Computed values

Task: estimate the DFT-LDA result for CaZrPbO5 in P-1.
Answer: ΔH$_f$ -2.64 eV atom⁻¹

Task: estimate the DFT (PBEsol) result for Cd2HgZnSe4 in Pmm2.
Answer: ΔH$_f$ -0.49 eV atom⁻¹